Calculated properties

| formula | space group | system | theory | remark | result |
|---|---|---|---|---|---|
| inward-diffusion transition state of O at the Si-terminated tetragonal WSi2(112) surface | - | the most weakly bound atom of an adsorbed layer of 4.8 O atoms/nm² (4 per cell), with the others left on the surface, between its most stable site on the surface and that up to 2.15 Å deep | rev-vdW-DF2 | the saddle leads to a state with another adatom moved | Δz of O from the topmost clean-surface atoms (positive outward) -0.91 Å; d(O–O) to the nearest other atom of the adlayer 2.61 Å |
| clean RuAl(110) surface | - | ordered monolayer of the carboxylic acid C11H5F17O2 (R-COOH → RCOO* + ½ H2, R = 1H,1H,2H,2H-perfluorodecyl), 2.66 molecules per nm², 1 per cell | optB88-vdW on rev-vdW-DF2 geometries | not checked against measurements; r2SCAN+rVV10's magnetism here may be an artefact | average reaction energy per adsorbate (uncoated surface and gas as reference, negative = favourable) -2.54 eV |
| V_O+H+F near the interface of amorphous Al2O3 on amorphous InGaZnO4 | - | 5.1 Å into the amorphous Al2O3 from interface 1 | r2SCAN | one site in one model; not checked against measurements | ΔEb (positive if bound) vs. free H and F atoms, charge +1 in both initial and final states 7.26 eV; ΔEb (positive if bound) vs. free H and F atoms, charge 0 in both initial and final states 9.11 eV |
| monoclinic zirconium oxide | - | Cl–vacancy defect pair (Cl_O–V_O), charge +2, spin 1/2, on the O site with 3 Zr at a mean 2.09 Å and the O site with 3 Zr at a mean 2.09 Å, about C1 symmetry, nucleus: O with 3 Zr at 2.10 to 2.14 Å, 4.71 Å from the atom with the most spin | r2SCAN on HSE06 geometries | in a test radical the isotropic part was over 25% off the all-electron value | ¹⁷O Fermi contact term -7.89 MHz; anisotropic part b of the ¹⁷O hyperfine interaction (A∥ = a_iso + 2b) -3.56 MHz |
| near-interfacial N_Si defect with H incorporated in HfO2-on-Si(001) | - | 2.1 Å into the Si from interface 1, the upper (001) face of Si against HfO2 | TASK | one site in one model; shallow levels aren't counted; includes a wider rearrangement of the stack | stable charge state throughout the Si band gap 0.00 e |
| a single Mo adatom on bare IrO2(110) | - | unreacted with the surface | PBEsol | the same calculation in r2SCAN+rVV10 missed its lab check; may include a change of the surface itself; rests on an intact structure that is metastable against reacting with the surface; the thin slab distorts | adsorption energy relative to the isolated gas-phase atom (positive = exothermic) 5.65 eV |
| Mg grain-boundary diffusion in fcc Cu along the Σ5 (310)[001] symmetric tilt boundary | - | - | r2SCAN | this method missed its lab check; may depend on the cell's width | [001] diffusion activation energy, migration plus any defect formation 1.66 eV; minimum activation energy over directions, referenced to bulk diffusion -0.12 eV; difference between grain-boundary and bulk activation energies plus segregation energy (lowest-barrier direction) -1.05 eV |
| a 2-atom Ti cluster on monolayer 1T-PtSe2 | - | lowest form found, including any reaction with the surface | PBEsol | the same calculation in r2SCAN+rVV10 missed its lab check; an atom lies within the surface; it reacts with the surface, and a lower structure may well be missing | energy gain per atom on clustering of isolated adatoms (positive if clustering is favourable) 0.25 eV; formation energy per atom relative to the bulk metal -0.63 eV; energy released per atom on forming the adsorbed cluster from free gas-phase atoms (positive if exothermic) 6.46 eV |
| hydroxylated m-HfO2(-111) (2.3 terminal OH nm⁻², 2.3 bridging OH nm⁻²) | - | reaction O-H* + SiH2Me2 → O-SiHMe2* + H2 (first ligand exchange), 1.31 nm² cell | r2SCAN+rVV10 | - | zero-point correction to the adsorption energy of the unreacted molecule 0.05 eV |
| metathesis reaction BBr3 + AlI3 → BBr2I + AlBrI2 in the gas phase | - | - | ωB97M-V//ωB97X-D3(BJ) | - | κ_Eck at 100 °C for the highest-lying TS 1; κ_Eck at 200 °C for the highest-lying TS 1; κ_Eck at 300 °C for the highest-lying TS 1; κ_Eck at 400 °C for the highest-lying TS 1 |
| F_O in low-density a-InGaZnO4 (5.53 g/cm³) | - | - | HISS | a learned potential made the glass; not checked against measurements; some of the neutral vacancies are shallow in r2SCAN, and may ionise in a larger cell | standard deviation over sites of the Fermi level, counted upwards from the conduction band minimum, at which the ion takes two electrons and parts into a neutral O vacancy and a distant ion (charge +1) 0.22 eV |
| gas-phase formation of W(CH3)5Br and CH4 from W(CH3)6 and HBr by protonolysis | - | - | PBE0-D3(BJ)//ωB97X-D3(BJ) | the same calculation in ωB97M-V missed its lab check on activation energies | Δ‡H at 298 K (singlet PES, referenced to separated reactants) 26.2 kJ mol⁻¹ |
| a bilayer of HfSSe (Se-Hf-S from the bottom) on SnS2 in AbC AcB stacking | - | sites lettered from the bottom, anions in capitals, strained to a common lattice | optB86b-vdW | not checked against measurements; sensitive to the choice of valence shells | interlayer spacing d (between the facing atomic planes) 3.068 Å |
| bare Si(001) slab with the (2×1) reconstruction | - | band of the Sn-B stretch of BH2 bonded to Si and Sn (one mode per cell) at the reacting site after the step BH3(g) → BH2* + H* (at the two atoms of one dimer (bare Si and bare Sn)), 2.4 nm² cell | PBEsol | not checked against measurements; the product may have lower forms; rough, from few k-points | integrated IR absorption intensity per cell, summed over both in-plane polarisations 10 km/mol |
| reaction Al(dmap)(CH3)* → Al(dmap)* + CH3* on Al/Cu-terminated θ-CuAl2(101) | - | dmap: 1-dimethylamino-2-propoxide | optB88-vdW//rev-vdW-DF2 | this method puts whole depositions too far uphill | ΔE_rxn (species adsorbed separately) 0.29 eV |
| amorphous 2:1:2 indium-gallium-zinc oxide | - | Ga atom (bonded to 4 O at 1.80 to 1.89 Å) (the highest in coupling of 3 such), defect-free, quenched sample 6 | HSE06 on r2SCAN geometries | such values missed their lab check; a learned potential made the glass | ⁷¹Ga quadrupole coupling C_Q (eQV_zz/h) 18.6 MHz |
| wurtzite cadmium(II) sulfide | - | Pt in an interstitial position (Pt_i), in the growth that favours it most, with chemical potentials relative to the elements of -0.14 eV for Pt | r2SCAN+rVV10 with HSE06 band edges | a lower state may be missing; not checked against measurements | defect formation energy of the +2 charge state for EF at the valence band edge 0.60 eV; defect formation energy of the +1 charge state for EF at the valence band edge 1.11 eV; defect formation energy of the 0 charge state for EF at the valence band edge 1.98 eV; E_form (EF at midgap) 1.98 eV |
| OH-terminated anatase TiO2(001) (4.7 terminal OH nm⁻²) | - | C atom (bonded to 3 H and Si; one of 3 alike) of intact adsorbed trimethyl(pyrrolidino)silane, coverage 0.78 per nm² | HSE06 ΔSCF on r2SCAN+rVV10 geometries | not checked against measurements; the real surface's full reconstruction is left out; at best metastable, as a reacted form is lower | core-level C 1s binding-energy shift (relative to C bonded to 3 H and Si in gaseous SiMe3(NC4H8)) -0.17 eV |
| second intermediate formed when the Si–N bond of the silicon nitride cluster model Si(OH)3–NHSi(NH2)3 is cleaved by acid hydrolysis with H3O⁺ in water | - | 3 further explicit waters, etchant at 1 mol/L, associative path; at this point: adduct | ωB97M-V/SMD//B3LYP-D4 | - | WBI of the Si–N bond to the leaving group 0.35; IAO-derived charge of the silicon center 1.86 e; IAO atomic charge on the departing N atom -0.96 e |
| a bilayer of GaSe-type GaInS2 (S-Ga-In-S from the bottom) on SnS2 with its upper layer shifted 7/12 of the cell's long diagonal from AbC CaaC stacking | - | sites lettered from the bottom, anions in capitals, strained to a common lattice, AbC AbbA is at 1/3 | r2SCAN+rVV10 | not checked against measurements | energy relative to AbC AbbA stacking 7.68 meV per unit cell; interlayer spacing d (between the facing atomic planes) 3.171 Å; potential step ΔV (upper minus lower vacuum) -397.5 mV |
| Mo((CH3)3CN)2(N(CH3)2)2 adsorbed on Si-terminated tetragonal MoSi2(112) precovered with 19.4 Mo per nm² | - | 1.65 nm² cell | rev-vdW-DF2 | an adsorbed state may be short-lived | d_min(Mo_ads-Mo_surf) 2.70 Å; nearest surface Mo distance from adsorbate C 2.51 Å; nearest surface Mo distance from adsorbate H 2.09 Å; nearest surface Mo distance from adsorbate N 2.03 Å; maximum C-C bond length within the adsorbate 1.55 Å; r_max(Mo–N), adsorbate-internal bonds 2.35 Å |
| interstitial Zr impurity in hydrogenated silicon nitride dielectric (amorphous SiN:H, [H] = 20 at.%) | - | charge +2, mean over cells' lowest sites | r2SCAN | this method missed its lab check; the glass is a bond-switching model | first-neighbour distance of the Zr atom 1.92 Å |
| perovskite SrZrO3 with 6 Sn for Zr in 8 formula units | - | one quasi-random cell, stress-free, space group P21/m, pseudocubic axes a ≤ b ≤ c | PBEsol | the same calculation in r2SCAN+rVV10 missed its lab check | ω_soft (E ∥ a) 146 1/cm; soft TO mode frequency for E ∥ b 117 1/cm; soft phonon frequency for polarization along c 146 1/cm; fraction of the a-axis ionic permittivity due to the soft mode 0.17; fraction of the b-axis ionic permittivity due to the soft mode 0.12; fraction of the c-axis ionic permittivity due to the soft mode 0.11 |
| vanadium mononitride | P-6m2, No. 187 | N-site Be (Be_N), rich limits set by the pure elements or spontaneous vacancies, ignoring other compounds | r2SCAN | not checked against measurements; a structure wasn't relaxed in its final electronic state | Be impurity formation energy in the V-rich limit, referenced to bulk Be 4.16 eV; Be impurity formation energy in the N-rich limit, referenced to bulk Be 6.87 eV |